First-principles data

When the etch step *Ti + *OH + HBr(g) → *Ti-Br + H2O(g) (HBr turning OH into H2O; once the site has reacted with 1 HBr) on pristine rutile TiO₂(110) (1.15 nm^2 surface supercell) is calculated with HSE06-D3(BJ)//r²SCAN+rVV10 (remark: not checked against measurements; a better way to the gas may need less; sensitive to the slab's thickness), the desorption energy of the volatile product is 1.90 eV.
We ran DD-RSH-CAM on the Ru_In defect in zincblende InP (remark: less sure for a partly filled d or f shell) and found that its trap level Et − Ev (0/+1) is 0.84 eV and its trap depth Ec − Et (0/+1) is 0.61 eV.
When AlHMe2 adsorbed on hydroxylated monoclinic ZrO2(-111), with 4.5 bridging OH per nm² (undissociated, 0.75 molecules/nm²) is calculated with r²SCAN+rVV10 in VASP (remark: not checked against measurements; counts from the monomer, though the vapour can be largely dimers; a bond of the surface opens), the E_slab+ads − E_slab − E_ads,free is -2.71 eV.
When a short-circuited Mo(110)/Hf₀.₅Zr₀.₅O₂(001)/Mo(110) capacitor with a polar Pca2_1 film (bcc Mo strained to fit an ordered-alloy film of 8 cation layers, sharp interfaces, single domain, P defined relative to cubic fluorite, top-electrode interface with 100% La substitution in the outermost cation layer and 1/2 O removed per substituent, poled away from the top electrode) is calculated with r²SCAN+rVV10 (remark: not checked against measurements), the out-of-plane polarization change ΔPz from cubic fluorite to the film-center structure at zero field is 48.1 μC cm⁻², the electric displacement D at the film center is 46.1 μC cm⁻², the εzz at the film center (relative to bulk at the same in-plane lattice) is 0.2 % and the bulk-averaged out-of-plane polar cation–anion offset Δz_bulk is 0.29 Å.
When a C atom (in C2H5; bonded to 2 H and C, and to Si of the surface) of reacted AlEt3 (split into C4H10Al (on O) and C2H5 (on Si)) on amorphous SiO2 with 4.1 OH per nm² (coverage 0.69 per nm²) is calculated with r²SCAN ΔSCF on r²SCAN+rVV10 geometries (remark: not checked against measurements; one small patch, and a learned potential made the glass; the surface is metastable, as it has a lower form; other products may be lower), the carbon 1s core-electron binding energy shift (ΔCEBE) from C bonded to 2 H, C and Al in an isolated Al(C₂H₅)₃ molecule is 0.62 eV, the initial-state part of the C 1s shift (relative to C bonded to 2 H, C and Al in gaseous AlEt3) is 1.55 eV and the final-state (screening) part of the C 1s shift (relative to C bonded to 2 H, C and Al in gaseous AlEt3) is -0.93 eV.
We ran r²SCAN+rVV10//rev-vdW-DF2 on the reaction CH3NH* → CH3* + NH* on Al/Sc-terminated Al3Sc(111) (remark: the same calculation in rev-vdW-DF2 missed its lab check) and found that its ETS − EIS, with the adsorbed reactant as initial state is 1.33 eV.
We ran r²SCAN+rVV10 on r²SCAN geometries on an added Cu atom in a-GeO₂ (charge state -1, EF at midgap, averaged over the lowest-energy site of each cell) (remark: not checked against measurements; a learned potential made the glass) and found that its dissolution energy relative to bulk Cu is 2.61 eV and its solution energy relative to a free Cu atom is -1.52 eV.
When interstitial Sc in diamond cubic Si (space group Fd-3m) (charge 0, spin 3/2, about Td symmetry, nucleus: Si with 4 Si at 2.32 to 2.35 Å, 4.82 Å from the atom with the most spin, mean of 4 alike) is calculated with r²SCAN on HSE06 geometries (remark: the ground state is unsure; sensitive to the k-mesh), the Voronoi spin population of the atom is 0.009 electrons.
We ran r²SCAN+rVV10 on one Ne atom in vitreous HfSiO₄ (at rest in the lowest-energy site of one cell, centered 2.74 Å from the nearest atom of the pristine glass, shortest contact Ne–O 2.75 Å) (remark: a learned potential made the glass) and found that its Bader charge on Ne is -0.02 e, its Δr_max of the host atoms is 0.02 Å and its energy cost of deforming the glass is 0.00 eV.
When the reaction SiHCH3* → SiCH3* + H* on Co/Si-terminated CoSi(100) is calculated with harmonic transition-state theory on rev-vdW-DF2 (remark: this method missed its lab check on barriers), the log10 of the forward rate constant in s⁻¹ at 200 °C is 10.3, the log10 of the forward rate constant in s⁻¹ at 300 °C is 10.9 and the log10 of the forward rate constant in s⁻¹ at 400 °C is 11.4.
When the gas-phase reaction [Nb(NH2)5]2 → 2 Nb(NH2)5 is calculated with a collision-limit estimate on ωB97M(2)//PBE0-D3(BJ) (remark: not checked against measurements), the upper-bound log10 k(p→∞) at 200 °C, with k in s⁻¹ is 7.1, the upper-bound log10 k(p→∞) at 300 °C, with k in s⁻¹ is 9.6 and the upper-bound log10 k(p→∞) at 400 °C, with k in s⁻¹ is 11.4.
When gaseous ZrCl4(OH2)⁻ (doublet, anion of: aquatetrachlorozirconium) is calculated with ωB97X-D3(BJ), the zero-point vibrational energy is 0.806 eV, the minimum harmonic frequency ω_min is 34 cm^-1 and the max. harmonic vib. freq. is 3794 cm^-1.
We ran HSE06-D3(BJ)//r²SCAN+rVV10 on the reaction O-H* + HfCpCl3 → O-Hf(C5H5)Cl2* + HCl (HfCpCl3 = trichloro(cyclopentadienyl)hafnium) on a-HfO₂ (6.7 OH/nm²) (simulation cell cross-section 1.19 nm²) (remark: not checked against measurements; one patch of a glass that a learned potential made) and found that its energy of the separated products relative to the separated reactants is -1.26 eV.
When a Zn atom (neighbours O at 1.87, 2.00 and 2.12 Å; H at 1.64 Å; nearest metal Ga at 2.95 Å; 1.64 Å from the defect) at interstitial H (charge -1; as H on metal; nearest metals Zn at 1.6 Å, In at 2.1 Å, Ga at 2.3 Å, Ga at 2.9 Å and Ga at 3.0 Å) in a-InGaZnO₄ (cooling rate 270 K/ps) is calculated with r²SCAN ΔSCF (remark: not checked against measurements; a learned potential made the glass; usually not the lowest form at this charge; without the cell's charged background, about 0.2 eV higher per unit of positive charge), the Zn 2p core-level shift (CLS) from the mean Zn binding energy in the pristine film is 0.05 eV.
We ran a collision-limit estimate on PBE0-D3(BJ) with Lindemann falloff on the gas-phase reaction Ir(acac)(CO)2 → Ir(acac)(CO) + CO (acac: acetylacetonate) (remark: not checked against measurements) and found that its lg(k_upper / s⁻¹) at 300 °C, 100 Pa of N₂ is -9.0.
We ran ωB97X-D3(BJ) on gaseous GaMe(OH2)⁺ (doublet, cation of: aqua(methyl)gallium) and found that its Hirshfeld atomic charge of Ga is 0.63 e, its total Hirshfeld charge of the methyl group is 0.06 e, its Hirshfeld charge on the aqua ligand is 0.31 e, its Hirshfeld ρs(Ga) is 0.66, its CH3 spin population (Hirshfeld) is 0.30 and its Hirshfeld spin population on the aqua ligand is 0.04.
When gaseous GeCl2(NH2)2 (name: diaminodichlorogermane) is calculated with ωB97X-D3(BJ), the germanium–chlorine distance (centre to ligand) is 2.143 Å, the germanium–nitrogen distance (centre to ligand) is 1.803 Å, the angle Cl-Ge-Cl is 106 °, the min ∠Cl-Ge-N is 105 °, the largest Cl–Ge–N bond angle is 116 ° and the angle N-Ge-N is 109 °.
We ran RPBE ΔSCF on r²SCAN+rVV10 geometries on an S atom (bonded to H and C, and to 2 Ru of the surface) of intact adsorbed MeSH on bare Ru(0001) (coverage 0.99 per nm²) (remark: its lab check passed, but had no case like this; at best metastable, as a reacted form is lower) and found that its S 2p3/2 core-electron binding energy (CEBE) from EF on a scale anchored to one measured line is 164.12 eV.
We ran RPBE on Pt2Mo-type VNi₂ (space group Immm) (remark: not checked against measurements) and found that its SF, summed over both spins is 43.6 Å⁻², its Fermi velocity averaged over the Fermi surface is 3.64 ×10⁵ m/s and its electronic density of states at the Fermi energy, N(EF) is 0.962 states/(eV atom).
We ran transition-state theory on PBE0-D3(BJ) on the gas-phase reaction MoCpH(CO)3 + NH3 → MoH(NH2)(CO)3 + CpH (remark: not checked against measurements; the saddle lies below the separated products; the barrier from the reactants' complex may be much higher) and found that its log10(k_obs/s⁻¹) under pseudo-first-order conditions, 100 Pa co-reactant, 200 °C is -19.0, its log10(k_obs/s⁻¹) under pseudo-first-order conditions, 100 Pa co-reactant, 300 °C is -15.3 and its log10(k_obs/s⁻¹) under pseudo-first-order conditions, 100 Pa co-reactant, 400 °C is -12.7.
We ran r²SCAN+rVV10 on the Al(111)/w-Zn₀.₆₇Mg₀.₃₃O(0001)/Al(111) capacitor in short circuit (8 cation planes thick, ordered alloy with zigzag chains of the rarer cation, fcc Al strained to fit the film, single domain, planes counted from the interface that the polarization points away from) (remark: not checked against measurements; an electrode reconstructed; an interface reacted) and found that its average cation Bader charge in cation layer 1 is 0.27 e, its average cation Bader charge in cation layer 2 is 1.40 e, its average cation Bader charge in cation layer 3 is 1.41 e, its average cation Bader charge in cation layer 4 is 1.41 e, its average cation Bader charge in cation layer 5 is 1.41 e and its average cation Bader charge in cation layer 6 is 1.40 e.
We ran harmonic transition-state theory on RPBE//rev-vdW-DF2 on the surface reaction Al(CH₃)₂Cl(a) → Al(CH₃)Cl(a) + CH₃(a) on Al-terminated θ-CuAl₂(001) prefunctionalized with 2.2 acac groups/nm² (1.83 nm² cell, acac: acetylacetonate) (remark: the layer has a lower arrangement that the search missed; the surface itself rearranges; any barrier to entering the layer is left out; may be too fast, as any rise to the separated fragments isn't counted) and found that its log10 of the unblocked reaction probability per gas-surface encounter at 300 °C (no blocking by the layer) is -18.5.
When Si-terminated PtSi(011) with one Pt atom 1.0 Å below the surface replaced by Ni (lattice parameters b < a < c) is calculated with r²SCAN+rVV10 on rescaled rev-vdW-DF2 geometries (remark: the same calculation in rev-vdW-DF2 missed its lab check on pure metals), the Ni-for-Pt replacement energy (reference states: ferromagnetic solid for Ni, elemental solid for Pt) is 0.67 eV and the solute segregation energy (zero at the corresponding site 4.0 Å deep, negative where this site is more stable) is 0.25 eV.
When a 1T-HfS₂-monolayer-supported Ru3 cluster (lowest-energy structure found, unreacted with the surface) is calculated with DFT-PBEsol (remark: the same calculation in r2SCAN+rVV10 missed its lab check; a much lower form may have been missed; rests on an intact structure that is metastable against reacting with the surface), the binding energy per atom relative to isolated adatoms (positive = bound) is 0.39 eV, the energy cost of splitting off one atom as an isolated adatom is 1.40 eV, the energy per metal atom referenced to the bulk phase of the metal is 1.68 eV and the Eb/n relative to isolated gas-phase atoms (positive = bound) is 6.09 eV.
When wurtzite-type AlN with boron on 8.33% of the cation sites, filling adjoining basal planes sequentially (σ = 0, Al₄₄B₄N₄₈ cell, uniform +P → layered hexagonal → −P switching) is calculated with r²SCAN+rVV10, the cell volume per cation at the saddle point is 19.08 Å^3, the c/a ratio at the transition state is 1.305 and the calculated band-gap energy (at the transition state) is 3.48 eV.
When the reaction Si-O + HF → Si-F + H-O of one molecule with one Si-O bond in vitreous Zn₂SiO₄ (at one 1.65 Å bond picked as typical, with the attacked Si bonded to 4 O, and the leaving O to 1 Si and 2 Zn at angles of 117° and 134° to the bond, at the transition state) is calculated with r²SCAN+rVV10 (remark: a learned potential made the glass; other bonds change too; the highest of 3 saddles), the imaginary-mode wavenumber with the rest of the host held rigid is 97 cm^-1, the interatomic distance from the attacked Si center to the leaving-group O is 2.19 Å, the distance between the attacked Si and the F of the molecule is 1.74 Å, the interatomic distance between the reacting molecule's F and the migrating H is 2.03 Å and the leaving O–transferred H separation is 0.98 Å.
When the second TS in the Si-Ge bond-breaking reaction of the SiGe model cluster SiH(SiH₃)₂-GeH₃ with OH⁻(aq) (3 further explicit waters, etchant at 1 mol/L, associative path; at this point: Si-Ge breaks) is calculated with ωB97M-V/SMD//B3LYP-D4, the Wiberg bond index (WBI) for the Si-Ge bond to the departing group is 0.47, the IAO charge on the central Si atom is 0.59 e and the leaving-germanium IAO charge is -0.14 e.
We ran scalar-relativistic r²SCAN on an isolated neutral Ar–Sb atom pair (interaction energy as a fraction of the bare internuclear repulsion, lowest state identified) (remark: not checked against measurements) and found that its screening function χ at an internuclear separation of 2 Å is 0.000699, its screening function χ at an internuclear separation of 2.2 Å is 0.000465, its screening function χ at an internuclear separation of 2.4 Å is 0.000362, its screening function χ at an internuclear separation of 2.6 Å is 0.000224, its screening function χ at an internuclear separation of 2.8 Å is 0.000134 and its screening function χ at an internuclear separation of 3 Å is 7.78e-05.
We ran HSE06 on r²SCAN+rVV10 geometries on polar orthorhombic (Pca21) Hf0.5Zr0.5O2 with Nd on 12.5% of the cation sites and compensating vacancies on 3.12% of the O sites (stress-free, one quasi-random Hf14Zr14Nd4O62 cell, uniform polarization reversal with oxygen crossing the cation planes, through Pbcm) (remark: 4f levels left out) and found that its calculated band-gap energy (at the transition state) is 4.73 eV.
We ran r²SCAN+rVV10 on antipolar orthorhombic (Pbca) ZrO2 with Mg on 9.38% of the cation sites and compensating vacancies on 4.69% of the O sites (stress-free, one quasi-random Zr29Mg3O61 cell) and found that its effective coordination number of Mg is 5.4, its average length of bonds to Mg is 2.107 Å, its effective coordination number of Zr is 6.6, its average length of bonds to Zr is 2.139 Å, its effective coordination number of O is 3.4 and its average length of bonds to O is 2.139 Å.
When gaseous P(OH) (name: hydroxophosphorus) is calculated with ωB97X-D3(BJ), the zero-point vibrational energy is 0.349 eV.
We ran r²SCAN-D4//ωB97X-D3(BJ) on the gas-phase dissociative electron attachment e⁻ + Ga(OiPr) → Ga⁻ + OiPr (remark: not checked against measurements; an atom's spin-orbit lowering may be too small) and found that its thermochemical reaction threshold ΔE(0 K) is 3.61 eV.